adsorbed platinum cluster of 4 atoms on graphene, lowest flat-lying form / r²SCAN+rVV10 (remark: the flat form may be barely stable, or a saddle) / closest Pt···Pt contact within the cluster: 2.54 angstrom / nearest-neighbour distance to surface C: 2.19 angstrom / net Bader charge of the cluster: 0.22 e / cluster-projected net spin moment, Hirshfeld scheme: 2.0 μ_B / E_adh, frozen free-cluster reference (positive = bound): 0.89 eV
Si₃₆O₇₅H₆ model of amorphous SiO₂ with a 1:6 OH-to-Si ratio, reaction Si-OH + NH3 → Si-NH2 + H2O of one molecule with one Si-OH bond, at one 1.61 Å bond picked as typical, with the attacked Si bonded to 4 O, and the leaving O to 1 H and 1 Si at an angle of 123° to the bond, at the transition state / r²SCAN+rVV10 (remark: the glass is a bond-switching model) / Bader effective charge of the Si being attacked: 3.24 e / Bader charge q(O) of the leaving atom: -1.32 e / net Bader charge on the reacting molecule's N: -1.56 e / atoms-in-molecules (AIM) net charge of the transferred hydrogen: 0.57 e
gas-phase atomization of ZrS to Zr + S / PBE0-D3(BJ)//ωB97X-D3(BJ) (remark: not checked against measurements; a ground state's spin is unsure; an atom's spin-orbit lowering may be too small) / dissociation energy at 0 K: 5.77 eV
third transition state in the aqueous cleavage of the Si-N bond of Si(OH)2-NH in the ring Si(OH)2NH(SiH2NH)3 (a cluster model of silicon nitride) by water, 3 further explicit waters, in pure water, associative path; at this point: Si-N breaks / ωB97M-V/SMD//B3LYP-D4 / WBI of the Si–N bond to the leaving group: 0.22 / q_IAO(central Si): 1.84 e / leaving-nitrogen IAO charge: -0.98 e
gaseous tetrachlorooxomolybdenum (MoOCl4), O atom (bonded to Mo), isolated molecule / r²SCAN+rVV10 / interatomic distance between bonded O and Mo atoms: 1.65 angstrom
gas-phase reaction Hf(MeCp)2(CH3)2 + HOSiH2OSiH2OH → Hf(OSiH2OSiH2OH)(MeCp)2(CH3) + CH4, second reactant: a molecular model of a pair of neighbouring silanols; surface modeled: silica / ωB97X-D3(BJ) / length of the reacting H–O bond in the second reactant: 0.97 angstrom / MBO(H–O) for the reacting bond in the second reactant: 0.93
gas-phase dissociation ZnEt(NHMe) → ZnEt + NHMe / CCSD(T)//ωB97X-D3(BJ) (remark: not checked against measurements) / dissociation energy at 0 K: 3.35 eV
the gas-phase dissociation AlMe(OEt) → Al(OEt) + CH3 / B2GP-PLYP-D3(BJ)//ωB97X-D3(BJ) (remark: not checked against measurements) / dissociation energy at 0 K: 1.34 eV
antiparallel bilayer of boron phosphide on MoS2 sliding from AbA Ba to AbA Cb stacking, sites lettered from the bottom, anions in capitals, strained to a common lattice / rev-vdW-DF2 (remark: not checked against measurements) / unit-cell parameter: 3.188 angstrom / change in the electrostatic potential discontinuity, top-side minus bottom-side vacuum: 135.6 mV / switchable 2D sheet polarization (half the size of the change in dipole per area normal to the plane): 0.600 pC/m
third transition state in the aqueous oxidation of the Si-Sn bond of Si(OH)3-SnH3 (a cluster model of SiGeSn) by peracetic acid, 3 further explicit waters, etchant at 1 mol/L, multistep oxidation; at this point: Sn-O forms and O-O breaks / B3LYP-D4/C-PCM / Si–Sn distance to the leaving group: 4.211 angstrom / modulus of the imaginary frequency ωi: 376 cm-1
Al₀.₆₇Sc₀.₃₃N:B (16.7 cat%), layered hexagonal structure with the layers fixed flat, clamped to the wurtzite phase's (0001) plane at 0% biaxial strain, one quasi-random Al24Sc16B8N48 cell / HSE06 on r²SCAN+rVV10 geometries (remark: not checked against measurements) / top of the valence band relative to that in the wurtzite film after aligning at the anion sites: 0.65 eV / E_CBM − E_CBM(wurtzite film), aligned at the anions: -0.20 eV
amorphous Zr₄₁Si₁₁N₄₈ with one added Rh atom, relaxed from the largest voids, mean over sites / RPBE on r²SCAN geometries (remark: not checked against measurements; a learned potential made the glass) / dissolution energy relative to bulk Rh: -0.04 eV
coherent epitaxial film of Al₀.₂₅Ga₀.₇₅As on the (001) surface of GaAs, As atom (bonded to 1 Al at 2.45 Å and 3 Ga at 2.46 Å; 2.1 Å into the Al0.25Ga0.75As from the interface) in a stack / HSE06 ΔSCF (remark: atoms' shifts narrowly missed their lab check; one small model of the interface; the alloy is an ordered stand-in; includes this model's interface dipole) / As 3d binding energy shift relative to the average inside the GaAs layer: -0.03 eV
hydroxylated α-cristobalite SiO₂(101) with 4.9 single silanols per nm², etch step (*NH)(*O)2SiF + HF(g) + HF(g) → (*O)2SiF2···*NH2 + HF(g) (HF adding across the Si-N back bond, with a second HF as the proton's relay; NH in place of one of the site's O neighbours), 1.63 nm² cell / ωB97M-V//r²SCAN+rVV10 with a CCSD(T) cluster correction (remark: r2SCAN+rVV10 missed its lab check on barriers) / reaction barrier with respect to the adsorbed reactant: 0.67 eV / ETS relative to the separated reactants: -0.18 eV / reverse barrier from the adsorbed products: 0.47 eV
gaseous HfCp2Br⁻, singlet, anion of: bromobis(cyclopentadienyl)hafnium / B2GP-PLYP-D3(BJ)//ωB97X-D3(BJ) / singlet–triplet electronic energy gap (ET − ES): 0.28 eV
bare Mo(110) vs. amorphous Si₃N₄, NH₂ and NH densities 4.3 and 4.3 nm⁻², initial uptake of tricarbonyl(cycloheptatriene)molybdenum after the inhibitor aniline (100 Pa; a layer with a one-molecule gap in each cell wherever it stays), precursor at 10 Pa / transition-state theory on rev-vdW-DF2//r²SCAN+rVV10 (no better than guessing on published processes) (remark: this method missed its lab check on sticking probabilities; first steps on ideal surfaces, not a film's selectivity; one patch of a glass that a learned potential made; the slab has a lower form; this approach missed its lab check on selectivity; uptake on Mo(110) may be too high) / log10 of the uptake rate ratio of Mo(110) to Si₃N₄ at 150 °C: 15.4 / log10 of the uptake rate ratio of Mo(110) to Si₃N₄ at 250 °C: 13.5 / log10 of the uptake rate ratio of Mo(110) to Si₃N₄ at 350 °C: 12.2
reaction of adsorbed cyclo[CH(O)CH₂CH₂CHCHCH₂CH₂CH] with adsorbed O to adsorbed cyclo[CCH₂CH₂CH(O)CHCH₂CH₂CH] and OH on Rh(111) / rev-vdW-DF2 / breaking C-H bond distance at the TS: 1.38 angstrom / d(H–O) at the transition state for the incipient bond: 1.27 angstrom / modulus of the imaginary harmonic frequency of the transition structure on a rigid slab: 1544 cm-1 / net QTAIM charge on the adsorbate in the transition state: -1.14 e / zero-point vibrational energy correction to the forward reaction barrier: -0.22 eV
B interstitial solute at the Sigma 5 (210) symmetric tilt grain boundary with tilt axis [001] in CsCl-type RuAl, most stable interstitial site, one solute atom per 1.19 nm² / DFT-r2SCAN (remark: not checked against measurements) / segregation energy from the RuAl lattice interior, interstitial reference site (negative = stable segregation): -1.20 eV
hydroxylated alpha-Al₂O₃ (0001) carrying 15.3 × 10¹⁴ bridging OH/cm², band of the Al-O stretch of OH bonded to two Al (the lower in wavenumber of 2 such; 2 modes per cell) at the reacting site after the step O-H* + MoOCl4 → O-MoOCl3* + HCl, 1.4 nm² cell / r²SCAN+rVV10 (remark: the product may have lower forms; less sure, as it couples to atoms that were held) / band composition (share of the assigned motion): 47 %
gaseous GeMe2, name: dimethylgermanium / r²SCAN-D4//ωB97X-D3(BJ) (remark: not checked against measurements; a structure keeps a stray imaginary mode) / vertical ionisation energy (VIE): 8.15 eV / ionization energy (adiabatic): 7.72 eV / E(neutral) − E(anion) with both at the neutral equilibrium geometry: 0.60 eV / adiabatic electron affinity: 0.69 eV
non-crystalline In–Ga–Zn oxide with [In]:[Ga]:[Zn] = 3:1:2, H atom (neighbours Zn at 1.73 Å (which has 4 O); nearest O at 2.24 and 2.44 Å) with the most spin in its sphere at interstitial H (charge 0; as H on metal; nearest metals Zn at 1.7 Å, In at 2.6 Å, In at 2.7 Å, Zn at 3.0 Å and Ga at 3.0 Å) / LAK on r²SCAN geometries (remark: a learned potential made the glass; the structure isn't a minimum in HSE06; this form is never the stable one in HSE06) / spin-up minus spin-down s-electron count in the atomic PAW sphere: 0.263 electrons
reaction Ni(Cp)* → Ni(cyclo[CCHCHCHCH])* + H* on Al/Ni-terminated NiAl(110) precovered with 1.8 Ni(Cp) per nm², 1.64 nm² cell / rev-vdW-DF2 (remark: this method missed its lab check on clean surfaces' barriers; the clean surface's cell may differ in width) / TS energy shift, covered minus clean surface, gas-referenced: 0.02 eV
gaseous Pt(CO)2(NH3)⁺, doublet, cation of: amminedicarbonylplatinum / ωB97X-D3(BJ) / highest Hirshfeld spin population among the CO ligands: 0.12 / sum of Hirshfeld atomic spin populations over the NH3 ligand: 0.05
amorphous Ga-Zn oxide (Ga:Zn = 2:1), Zn atom (neighbours O at 1.92, 1.95 and 2.01 Å; nearest metal Ga at 2.85 Å; 1.58 Å from the defect) at an O vacancy (charge +1; the missing O was bonded to 2 Ga and 1 Zn; nearest metals Zn at 1.6 Å, Ga at 1.7 Å, Ga at 3.1 Å, Ga at 3.3 Å and Ga at 3.3 Å) / DFT-r2SCAN (remark: a learned potential made the glass; this form is never the stable one in HSE06) / spin-up minus spin-down s-electron count in the atomic PAW sphere: 0.067 electrons / np↑ − np↓ within the atomic PAW sphere: 0.059 electrons / d spin density integrated over the atom's PAW sphere: 0.007 electrons
nitrided SiO₂/Si(110), O atom (bonded to 2 Si at 1.62 to 1.66 Å with an angle of 145°; 3.4 Å from the defect's centre; 0.5 Å into the amorphous SiO2 from the interface) at a Si dangling bond (backed by three Si, a centre of the Pb family) (charge 0; spin moment 1 μB; 1.0 Å into the Si from the interface) in a stack / HSE06 ΔSCF (remark: atoms' shifts narrowly missed their lab check; one small model of the interface; the mean of any spin-split line) / O 1s chemical shift relative to the same atom in the absence of the defect: 0.01 eV
wurtzite AlN with Li on 2.08% of the cation sites and Ti on 4.17% of the cation sites, stress-free, one quasi-random Al45Ti2LiN48 cell / DFT (LDA) / ε⊥(0) relative to c at fixed strain: 8.51 / ε∥(0) for E ∥ c at fixed strain: 10.38
reaction MoOCl₄* + B* → MoOCl₃* + BCl* on Mo(110) precovered with 23.2 B per nm², 1.12 nm² cell / harmonic transition-state theory on RPBE//rev-vdW-DF2 (remark: the barrier may be too high, as the path starts above the reactants' lowest state; DFT didn't follow the whole path) / log10 of the backward rate constant in site⁻¹ s⁻¹ at 300 °C and unit coverages: -11.9
SiH₂I_ads → SiHI_ads + H_ads step on the Ru/Si-terminated surface of CsCl-type RuSi(110) / harmonic transition-state theory on optB88-vdW//rev-vdW-DF2 (remark: the same calculation in rev-vdW-DF2 missed its lab check on barriers) / lg(k_fwd/s⁻¹) at 200 °C: 3.6 / lg(k_fwd/s⁻¹) at 300 °C: 5.1 / lg(k_fwd/s⁻¹) at 400 °C: 6.2 / log10 of the backward rate constant in site⁻¹ s⁻¹ at 300 °C and unit coverages: 7.4
gas-phase reaction HfCl3(StBu) → HfCl3(SH) + Me2C=CH2 / transition-state theory on ωB97M-V//PBE0-D3(BJ) (remark: not checked against measurements) / log10 k∞ (s⁻¹) at 200 °C: -4.1 / log10 k∞ (s⁻¹) at 300 °C: -0.9 / log10 k∞ (s⁻¹) at 400 °C: 1.4
gas-phase addition of Si₂H₆ to rhodium mono(acetylacetonate) producing Rh(SiH₃)₂(acac), acac: acetylacetonate / PBE0-D3(BJ)//ωB97X-D3(BJ) (remark: the same calculation in ωB97M-V missed its lab check on transition metals' reaction enthalpies; a ground state's spin is unsure; a species has a lower, rearranged form; the bond is only partly broken in the product) / enthalpy of reaction at 298 K: -232.4 kJ/mol
free-standing (100) slab of polar orthorhombic (Pca21) ZrO₂ with 6 cation layers, polar axis c, with 2 × (O replaced by 2 F) on each face per 26 Å² cell / HSE06 on r²SCAN+rVV10 geometries (remark: not checked against measurements; the k-mesh can miss a band edge) / VBM depth below the mean vacuum level of the two faces: 10.35 eV / χ (mean of both faces): 4.68 eV / computed band gap (counting any surface states): 5.67 eV
CN* → C* + N* on Co(0001) / RPBE//rev-vdW-DF2 (remark: not checked against measurements) / reaction energy E_rxn, non-interacting separate adsorbates: 0.56 eV